Computed values

When As on Al's site in zinc-blende AlAs in F-43m (charge 0) is calculated with r2SCAN, the Bader charge of one As atom 0.0 Å from the defect center is 0.24 e, the q_Bader(As) averaged over 4 atoms 2.6 Å from the defect center is -1.56 e, the q_Bader(Al) averaged over 4 atoms 4.0 Å from the defect center is 2.00 e, the q_Bader(Al) averaged over 7 atoms 4.1 Å from the defect center is 2.00 e and the q_Bader(As) averaged over 3 atoms 4.7 Å from the defect center is -1.99 e.

We ran r2SCAN on Li at the Ga position (Li_Ga) in zinc blende GaAs in F-43m (charge state -2) and found that its q_Bader(As) averaged over 4 atoms 2.4 Å from the defect center is -0.77 e and its q_Bader(Ga) averaged over 11 atoms 4.0 Å from the defect center is 0.66 e.

When (10-10) cleavage through a layer of substitutional As on N sites in hexagonal AlN in P63mc (WZ structure, 1 As per 4 primitive 2D cells (1.62 per nm²), cell charge q = 0, cut where the layer spacing is 1.79 Å, Al and N outermost on each face, As on the cleaved face after relaxation) is calculated with r2SCAN, the QTAIM atomic charge q(As) is -2.03 e, the nearest As–Al separation is 2.317 Å and the As height above the topmost host atom is 1.03 Å.

We ran r2SCAN on an As–Ge defect pair (As_Si–Ge_Si) in alpha-quartz SiO2 (charge -1, atom: As with 4 O at 1.80 to 1.98 Å, part of the defect) and found that its net Bader charge on As in the ground state is 1.82 e.

We ran r2SCAN on As on Ge's site next to Si on Ge's site in diamond-cubic Ge in Fd-3m (at the measured lattice, charge +1, atom: As with 1 Si at 2.43 Å and 3 Ge at 2.50 Å, part of the defect) and found that its net Bader charge on As in the ground state is -0.57 e.

When a surface As atom (bonded to Ga and 2 In; level with the surface's top heavy atom; one of 3 alike) of bare, unpassivated (110) In0.5Ga0.5As is calculated with r2SCAN on r2SCAN+rVV10 geometries (remark: the alloy is an ordered stand-in), the net Bader charge of the arsenic atom in the ground state is -0.64 e and the q_Bader(As) with the core hole (hole charge included) is -0.69 e.

We ran r2SCAN on As at the O position (As_O) in monoclinic Ga2O3 (charge +1, on the O site with 3 Ga at 1.84 to 1.94 Å, atom: As with 1 O at 1.94 Å and 3 Ga at 2.28 to 2.29 Å, part of the defect) and found that its net Bader charge on As in the ground state is -0.01 e.

When As at the O position (As_O) in wurtzite ZnO in P63mc (charge -1, atom: As with 4 Zn at 2.28 to 2.29 Å, part of the defect) is calculated with r2SCAN, the net Bader charge on As in the ground state is -0.87 e.

We ran r2SCAN on an As–vacancy defect pair (As_Ge–V_Ge) in rutile GeO2 in P42/mnm (charge -3, atom: As with 6 O at 1.71 to 1.95 Å, part of the defect) and found that its net Bader charge on As in the ground state is 2.78 e.

We ran r2SCAN on r2SCAN+rVV10 geometries on an As atom (bonded to 3 H, and to Ni of the surface) of intact adsorbed AsH3 on bare NiSi(010), in the setting Pnma, whose b is the shortest axis (coverage 0.89 per nm²) (remark: the thin slab distorts; the surface is metastable, as it has a lower form; at best metastable, as a reacted form is lower) and found that its net Bader charge of the arsenic atom in the ground state is 0.76 e, its q_Bader(As) with the core hole (hole charge included) is 0.47 e and its core-hole-induced increase in the adsorbate's Bader electron count (overestimates CT) is 0.65.

When Zn at the B position in cubic boron arsenide (charge -1, atom: As with 3 B at 2.05 Å and 1 Zn at 2.27 Å, 2.3 Å from the defect) is calculated with r2SCAN, the net Bader charge on As in the ground state is -0.28 e and the As Bader charge variation ΔQ with respect to the perfect lattice is -0.11 e.

We ran r2SCAN on As substituting for N at an intrinsic stacking fault (ISF) on (111) in cubic GaN in F-43m (charge state 0) and found that its QTAIM charge of As in the site adjacent to the fault plane is -1.02 e, its nearest-neighbour distance of As at the site closest to the fault plane is 2.252 Å, its arsenic Bader net charge away from the fault (bulk-like site) is -1.00 e, its shortest interatomic distance to As at a site far from the fault is 2.248 Å and its relaxation volume far from the fault is 17.2 Å3.

We ran r2SCAN on r2SCAN+rVV10 geometries on an As atom (bonded to 3 H, and to Hf of the surface) of intact adsorbed AsH3 on OH-terminated m-HfO2(-111) (terminal OH: 2.3 nm⁻², bridging OH: 2.3 nm⁻²) (adsorbed at a surface density of 0.76 × 10¹⁴ per cm²) and found that its net Bader charge of the arsenic atom in the ground state is 0.72 e, its q_Bader(As) with the core hole (hole charge included) is 0.56 e and its core-hole-induced increase in the adsorbate's Bader electron count (overestimates CT) is 0.18.

When arsenic on a niobium site at a coherent twin boundary (CTB) on (112) in cubic Nb in Im-3m (after shear displacement parallel to the boundary plane, starting from the ideal structure) is calculated with r2SCAN, the QTAIM charge of As in the site adjacent to the fault plane is -1.26 e, the nearest-neighbour distance of As at the site closest to the fault plane is 2.801 Å, the arsenic Bader net charge away from the fault (bulk-like site) is -1.26 e, the shortest interatomic distance to As at a site far from the fault is 2.847 Å and the relaxation volume far from the fault is -4.0 Å3.

We ran r2SCAN on arsenic on a ruthenium site at a coherent twin boundary (CTB) on (10-12) in hexagonal Ru in P63/mmc and found that its As Bader charge, tighter site in the fault plane is -0.12 e, its distance from As to its nearest atom, on the tighter site in the fault plane is 2.517 Å, its arsenic Bader net charge away from the fault (bulk-like site) is -0.16 e, its shortest interatomic distance to As at a site far from the fault is 2.653 Å and its relaxation volume far from the fault is 1.2 Å3.

When (111) cleavage through a layer of substitutional As on Si sites in cubic Si in Fd-3m (As at the cleaved surface after relaxation, As areal density 1.95 nm⁻², i.e. 1 per 4 in-plane primitive cells, uncharged cell, interlayer spacing 2.36 Å at the cut) is calculated with r2SCAN, the QTAIM atomic charge q(As) is -0.76 e, the nearest As–Si separation is 2.417 Å, the As height above the topmost host atom is 0.36 Å and the magnetic moment on the As atom is 0.02 μB.

We ran r2SCAN (VASP) on As substituting for Ga at the (110) antiphase boundary in cubic GaP in F-43m (after in-plane rigid-body translation from the ideal configuration, in the 0 charge state) and found that its QTAIM charge of As in the site adjacent to the fault plane is 0.1 e, its d_min(As–P) at the site closest to the fault plane is 2.397 Å, its off-center displacement of As at the site closest to the fault plane is 0.20 Å, its arsenic Bader net charge away from the fault (bulk-like site) is 0.4 e, its shortest nearest-neighbour distance d(As–P) at a site remote from the fault is 2.502 Å and its off-center displacement of As far from the fault is 0.00 Å.

When an As atom (in AsH; bonded to H, and to 3 Mo of the surface) of reacted AsH3 (split into AsH (on Mo) and 2 × H (on Mo)) on (110) surface of molybdenum with a 2×1 superstructure of oxygen in threefold hollows at half-monolayer coverage (adsorbed at a surface density of 0.89 × 10¹⁴ per cm²) is calculated with r2SCAN on r2SCAN+rVV10 geometries (remark: other products may be lower), the net Bader charge of the arsenic atom in the ground state is -0.02 e, the q_Bader(As) with the core hole (hole charge included) is -0.23 e and the core-hole-induced increase in the adsorbate's Bader electron count (overestimates CT) is 1.03.

When As on Si's site next to N on C's site in 4H-SiC in P63mc (4H polytype, charge 0, on the Si site with 4 C at 1.88 to 1.89 Å and the C site with 4 Si at 1.88 to 1.90 Å, atom: As with 3 C at 1.96 to 1.98 Å, part of the defect) is calculated with r2SCAN, the net Bader charge on As in the ground state is 0.81 e.

When As substituting for Re at the I2 intrinsic stacking fault on (0001) in hexagonal Re in P63/mmc is calculated with r2SCAN, the QTAIM charge of As in the site adjacent to the fault plane is -0.40 e, the nearest-neighbour distance of As at the site closest to the fault plane is 2.795 Å, the arsenic Bader net charge away from the fault (bulk-like site) is -0.45 e, the shortest interatomic distance to As at a site far from the fault is 2.771 Å and the relaxation volume far from the fault is 0.4 Å3.

We ran r2SCAN on r2SCAN+rVV10 geometries on an As atom (bonded to 3 Rh of the surface) of reacted AsH3 (split into As (on Rh) and 3 × H (on Rh)) on bare Rh(111) surface (adsorbed at a surface density of 1.01 × 10¹⁴ per cm²) (remark: other products may be lower) and found that its net Bader charge of the arsenic atom in the ground state is 0.26 e, its q_Bader(As) with the core hole (hole charge included) is -0.07 e and its core-hole-induced increase in the adsorbate's Bader electron count (overestimates CT) is 1.33.